DFT results

crystal	system	method	calculated band gap [eV]
Anh-B (Mg₁₄Si₅O₂₄)	(001) biaxial strain, ε = -1%	DFT-HSE06	6.9